Relaxed structures from a DFT study of SiH2CH3 adsorbed on Ru/Si-terminated CsCl-type RuSi(110) precovered with 14.4 Si per nm²

They can include metastable forms and reference structures, such as a clean host or a free molecule. Learned potentials proposed many of the starting structures, and made any amorphous part.

A slab (CH5Ru32Si47), relaxed in rev-vdW-DF2 with the first 32 atoms held:
85
Lattice="10.1525 0 0 -3.3842 9.5719 0 0 0 25" pbc="T T F"
Ru 0.846 1.196 6
Si 3.384 1.196 6
Ru 5.922 1.196 6
Si 8.46 1.196 6
Si 0 3.59 6
Ru 2.538 3.59 6
Si 5.076 3.59 6
Ru 7.614 3.59 6
Ru -0.846 5.982 6
Si 1.692 5.982 6
Ru 4.23 5.982 6
Si 6.768 5.982 6
Si -1.692 8.375 6
Ru 0.846 8.375 6
Si 3.384 8.375 6
Ru 5.922 8.375 6
Si 0 0 8.072
Ru 2.538 0 8.072
Si 5.076 0 8.072
Ru 7.614 0 8.072
Ru -0.846 2.393 8.072
Si 1.692 2.393 8.072
Ru 4.23 2.393 8.072
Si 6.768 2.393 8.072
Si -1.692 4.786 8.072
Ru 0.846 4.786 8.072
Si 3.384 4.786 8.072
Ru 5.922 4.786 8.072
Ru -2.538 7.179 8.072
Si 0 7.179 8.072
Ru 2.538 7.179 8.072
Si 5.076 7.179 8.072
Ru 0.842 1.199 10.145
Si 5.053 3.545 10.144
Ru 7.619 3.59 10.131
Ru -0.849 5.992 10.146
Ru 4.24 5.972 10.143
Si 6.748 5.955 10.133
Si -1.72 8.336 10.12
Ru 0.842 8.388 10.116
Ru 5.915 8.374 10.132
Si 3.369 1.187 10.157
Ru 5.916 1.212 10.167
Si 8.498 1.238 10.169
Si 0.042 3.628 10.181
Ru 2.55 3.573 10.151
Si 1.732 6.026 10.155
Si 3.424 8.421 10.155
Si 5.008 0.024 12.134
Si 8.415 4.817 12.138
Ru 7.756 0.152 12.223
Si 1.667 2.338 12.25
Si 6.826 2.392 12.194
Ru -0.757 2.601 12.236
Ru 5.829 4.652 12.209
Si 3.419 4.79 12.172
Ru 0.997 4.943 12.202
Si 5.058 7.145 12.221
Ru 7.493 7.071 12.22
Si 0.048 7.168 12.161
Ru 2.624 7.385 12.174
Ru -0.964 9.44 12.189
Si -3.367 9.567 12.172
Ru 4.08 2.27 12.333
Si -1.259 7.916 14.245
Si 3.556 0.333 14.338
Si 5.525 3.105 14.3
Si -1.043 4.05 14.41
Si 2.405 5.041 14.427
Si 6.894 5.036 14.442
Si 0.275 6 14.43
Si 3.822 6.946 14.438
Si 2.344 8.805 14.364
Si 9.212 0.302 14.46
Si 7.042 1.177 14.455
Si 0.459 2.208 14.516
Si 6.436 7.412 14.502
Si 3.038 2.678 14.847
Si 3.523 2.667 17.162
H 4.75 4.835 17.32
H 4.688 1.751 17.394
H 3.023 5.055 17.701
C 3.888 4.388 17.837
H 2.338 2.078 17.875
H 4.116 4.341 18.912

A slab (CH5Ru32Si47), relaxed in rev-vdW-DF2 with the first 32 atoms held:
85
Lattice="10.1525 0 0 -3.3842 9.5719 0 0 0 25" pbc="T T F"
Ru 0.846 1.196 6
Si 3.384 1.196 6
Ru 5.922 1.196 6
Si 8.46 1.196 6
Si 0 3.59 6
Ru 2.538 3.59 6
Si 5.076 3.59 6
Ru 7.614 3.59 6
Ru -0.846 5.982 6
Si 1.692 5.982 6
Ru 4.23 5.982 6
Si 6.768 5.982 6
Si -1.692 8.375 6
Ru 0.846 8.375 6
Si 3.384 8.375 6
Ru 5.922 8.375 6
Si 0 0 8.072
Ru 2.538 0 8.072
Si 5.076 0 8.072
Ru 7.614 0 8.072
Ru -0.846 2.393 8.072
Si 1.692 2.393 8.072
Ru 4.23 2.393 8.072
Si 6.768 2.393 8.072
Si -1.692 4.786 8.072
Ru 0.846 4.786 8.072
Si 3.384 4.786 8.072
Ru 5.922 4.786 8.072
Ru -2.538 7.179 8.072
Si 0 7.179 8.072
Ru 2.538 7.179 8.072
Si 5.076 7.179 8.072
Si 3.417 1.238 10.132
Ru 5.912 1.186 10.147
Ru 2.539 3.589 10.122
Si 5.102 3.624 10.135
Ru 7.607 3.578 10.127
Ru 4.221 5.984 10.144
Si 3.363 8.329 10.147
Si -1.674 8.408 10.14
Ru 0.838 8.367 10.12
Ru 5.935 8.37 10.12
Si 8.429 1.15 10.176
Ru 0.839 1.199 10.154
Si -0.021 3.543 10.165
Si 1.661 5.935 10.168
Ru -0.863 5.976 10.164
Si 6.786 6.008 10.169
Si 0.021 0.048 12.222
Ru 2.646 0.139 12.194
Ru 9.139 2.267 12.23
Si 1.701 2.372 12.195
Si 6.713 2.421 12.185
Ru 4.295 2.558 12.205
Ru 0.778 4.603 12.211
Si -1.655 4.726 12.181
Si 3.405 4.817 12.208
Ru 6.031 4.932 12.201
Ru 2.39 7.047 12.21
Si -0.041 7.227 12.156
Si 5.091 7.152 12.187
Ru -2.482 7.359 12.244
Ru 4.165 9.381 12.186
Si 1.739 9.525 12.176
Si 7.513 5.827 14.208
Si 4.146 1.089 14.265
Si 6.448 0.315 14.4
Si -0.342 5.009 14.434
Si 3.254 6.152 14.438
Si 0.998 6.941 14.422
Si -0.158 1.386 14.455
Si 7.764 2.272 14.48
Si 1.292 3.31 14.499
Si 3.884 3.632 14.453
Si 4.599 8.11 14.467
Si 7.119 8.36 14.51
Si -0.628 8.753 14.485
Si 6.228 4.054 15.12
Si 6.335 4.461 17.439
H -1.772 5.887 17.511
H 5.352 5.553 17.745
H -1.358 4.172 17.753
C 8.064 4.955 18.002
H 5.881 3.228 18.165
H 8.087 5.115 19.09

A slab (CH5Ru32Si47), relaxed in rev-vdW-DF2 with the first 32 atoms held:
85
Lattice="10.1525 0 0 -3.3842 9.5719 0 0 0 25" pbc="T T F"
Ru 0.846 1.196 6
Si 3.384 1.196 6
Ru 5.922 1.196 6
Si 8.46 1.196 6
Si 0 3.59 6
Ru 2.538 3.59 6
Si 5.076 3.59 6
Ru 7.614 3.59 6
Ru -0.846 5.982 6
Si 1.692 5.982 6
Ru 4.23 5.982 6
Si 6.768 5.982 6
Si -1.692 8.375 6
Ru 0.846 8.375 6
Si 3.384 8.375 6
Ru 5.922 8.375 6
Si 0 0 8.072
Ru 2.538 0 8.072
Si 5.076 0 8.072
Ru 7.614 0 8.072
Ru -0.846 2.393 8.072
Si 1.692 2.393 8.072
Ru 4.23 2.393 8.072
Si 6.768 2.393 8.072
Si -1.692 4.786 8.072
Ru 0.846 4.786 8.072
Si 3.384 4.786 8.072
Ru 5.922 4.786 8.072
Ru -2.538 7.179 8.072
Si 0 7.179 8.072
Ru 2.538 7.179 8.072
Si 5.076 7.179 8.072
Ru 0.842 1.2 10.145
Si 3.411 1.236 10.12
Ru 5.912 1.196 10.146
Ru 2.536 3.597 10.133
Si 5.095 3.617 10.133
Ru 7.615 3.585 10.131
Ru 4.244 5.976 10.143
Si 6.802 6.018 10.144
Ru 0.833 8.375 10.116
Si 8.438 1.144 10.18
Si -0.026 3.541 10.17
Si 1.663 5.93 10.155
Ru -0.863 5.984 10.167
Si 3.357 8.323 10.155
Si -1.689 8.393 10.157
Ru 5.942 8.369 10.152
Si 6.724 2.426 12.137
Si -0.043 7.235 12.133
Si 0.043 0.04 12.248
Ru 2.623 0.155 12.189
Ru 9.14 2.24 12.234
Si 1.703 2.379 12.171
Ru 4.291 2.542 12.22
Ru 0.749 4.603 12.225
Si -1.673 4.734 12.194
Si 3.411 4.814 12.223
Ru 6.017 4.919 12.21
Ru 2.374 7.03 12.174
Si 5.084 7.146 12.173
Ru 4.131 9.379 12.202
Si 1.717 9.53 12.16
Ru -2.471 7.36 12.334
Si 3.956 0.935 14.245
Si 7.367 5.712 14.306
Si -0.823 8.488 14.331
Si 6.276 0.128 14.43
Si 7.677 2.019 14.407
Si 6.004 3.774 14.438
Si 3.184 6.037 14.441
Si 0.941 6.81 14.36
Si 4.503 8.009 14.431
Si -0.238 1.216 14.507
Si 1.089 3.174 14.458
Si 3.613 3.417 14.504
Si -0.46 4.928 14.457
Si 6.939 8.185 14.836
Si 7.165 7.841 17.161
H -1.79 6.969 17.4
H 1.495 0.457 17.633
H 5.951 7.129 17.688
H 9.891 0.56 17.913
C -2.759 9.493 18.042
H -2.596 9.343 19.119

A slab (CH5Ru32Si47), relaxed in rev-vdW-DF2 with the first 32 atoms held:
85
Lattice="10.1525 0 0 -3.3842 9.5719 0 0 0 25" pbc="T T F"
Ru 0.846 1.196 6
Si 3.384 1.196 6
Ru 5.922 1.196 6
Si 8.46 1.196 6
Si 0 3.59 6
Ru 2.538 3.59 6
Si 5.076 3.59 6
Ru 7.614 3.59 6
Ru -0.846 5.982 6
Si 1.692 5.982 6
Ru 4.23 5.982 6
Si 6.768 5.982 6
Si -1.692 8.375 6
Ru 0.846 8.375 6
Si 3.384 8.375 6
Ru 5.922 8.375 6
Si 0 0 8.072
Ru 2.538 0 8.072
Si 5.076 0 8.072
Ru 7.614 0 8.072
Ru -0.846 2.393 8.072
Si 1.692 2.393 8.072
Ru 4.23 2.393 8.072
Si 6.768 2.393 8.072
Si -1.692 4.786 8.072
Ru 0.846 4.786 8.072
Si 3.384 4.786 8.072
Ru 5.922 4.786 8.072
Ru -2.538 7.179 8.072
Si 0 7.179 8.072
Ru 2.538 7.179 8.072
Si 5.076 7.179 8.072
Si 3.417 1.238 10.132
Ru 5.912 1.186 10.147
Ru 2.539 3.589 10.123
Si 5.102 3.624 10.135
Ru 7.607 3.578 10.127
Ru 4.221 5.984 10.144
Si 3.363 8.329 10.146
Si -1.674 8.407 10.141
Ru 0.838 8.367 10.12
Ru 5.936 8.37 10.12
Ru 0.839 1.199 10.154
Si 8.43 1.15 10.175
Si -0.021 3.544 10.166
Si 1.66 5.935 10.168
Ru -0.863 5.976 10.164
Si 6.786 6.007 10.169
Si 0.021 0.048 12.221
Ru 2.646 0.14 12.194
Ru 9.14 2.267 12.229
Si 1.701 2.372 12.196
Si 6.714 2.422 12.185
Ru 4.295 2.558 12.205
Ru 0.778 4.603 12.214
Si -1.654 4.726 12.183
Si 3.406 4.817 12.207
Ru 6.031 4.932 12.201
Ru 2.391 7.047 12.209
Si -0.042 7.227 12.155
Si 5.091 7.152 12.185
Ru -2.482 7.358 12.245
Ru 4.165 9.381 12.185
Si 1.738 9.526 12.175
Si 7.513 5.826 14.212
Si 4.145 1.089 14.265
Si 6.447 0.314 14.4
Si -0.344 5.007 14.443
Si 3.255 6.154 14.432
Si 0.997 6.938 14.42
Si -0.155 1.386 14.453
Si 7.767 2.268 14.48
Si 1.295 3.311 14.501
Si 3.889 3.634 14.452
Si 4.599 8.112 14.462
Si 7.12 8.361 14.509
Si -0.627 8.752 14.484
Si 6.236 4.048 15.125
Si 6.351 4.464 17.443
H 5.611 6.846 17.386
H 4.221 5.759 17.631
H 7.78 4.728 17.815
C 5.271 5.938 17.907
H 5.894 3.241 18.182
H 5.314 6.126 18.99

A slab (CH5Ru32Si47), relaxed in rev-vdW-DF2 with the first 32 atoms held:
85
Lattice="10.1525 0 0 -3.3842 9.5719 0 0 0 25" pbc="T T F"
Ru 0.846 1.196 6
Si 3.384 1.196 6
Ru 5.922 1.196 6
Si 8.46 1.196 6
Si 0 3.59 6
Ru 2.538 3.59 6
Si 5.076 3.59 6
Ru 7.614 3.59 6
Ru -0.846 5.982 6
Si 1.692 5.982 6
Ru 4.23 5.982 6
Si 6.768 5.982 6
Si -1.692 8.375 6
Ru 0.846 8.375 6
Si 3.384 8.375 6
Ru 5.922 8.375 6
Si 0 0 8.072
Ru 2.538 0 8.072
Si 5.076 0 8.072
Ru 7.614 0 8.072
Ru -0.846 2.393 8.072
Si 1.692 2.393 8.072
Ru 4.23 2.393 8.072
Si 6.768 2.393 8.072
Si -1.692 4.786 8.072
Ru 0.846 4.786 8.072
Si 3.384 4.786 8.072
Ru 5.922 4.786 8.072
Ru -2.538 7.179 8.072
Si 0 7.179 8.072
Ru 2.538 7.179 8.072
Si 5.076 7.179 8.072
Ru 0.858 1.191 10.145
Si 3.419 1.234 10.144
Ru 7.601 3.589 10.116
Ru -0.856 5.981 10.148
Ru 4.226 5.985 10.146
Si 6.795 6.021 10.121
Si -1.675 8.403 10.133
Ru 0.846 8.371 10.131
Ru 5.921 8.382 10.132
Si 8.432 1.145 10.155
Ru 5.909 1.194 10.161
Si -0.027 3.538 10.157
Ru 2.555 3.584 10.15
Si 5.08 3.606 10.153
Si 1.67 5.93 10.182
Si 3.358 8.326 10.168
Si 6.725 2.443 12.132
Si -0.045 7.213 12.137
Si 0.025 0.028 12.224
Ru 2.633 0.134 12.212
Ru 9.14 2.245 12.178
Si 1.702 2.361 12.174
Ru 0.749 4.593 12.207
Si -1.667 4.745 12.162
Ru 6.005 4.938 12.191
Ru 2.372 7.028 12.235
Si 5.087 7.164 12.17
Ru -2.478 7.327 12.222
Ru 4.133 9.389 12.22
Si 1.71 9.524 12.192
Ru 4.3 2.568 12.314
Si 3.428 4.824 12.254
Si 7.338 5.718 14.246
Si 3.982 0.934 14.303
Si 5.933 3.699 14.326
Si 6.311 0.144 14.448
Si -0.195 1.255 14.442
Si 7.71 2.032 14.364
Si 1.131 3.226 14.432
Si -0.494 4.907 14.434
Si 0.908 6.798 14.406
Si -0.761 8.559 14.438
Si 3.147 6.001 14.514
Si 4.472 7.959 14.455
Si 6.998 8.203 14.504
Si 3.565 3.4 14.881
Si 3.626 3.031 17.218
H 5.437 1.315 17.361
H 6.101 2.96 17.535
H 2.487 2.12 17.572
C 5.26 2.305 17.809
H 3.386 4.35 17.897
H 5.255 2.192 18.903
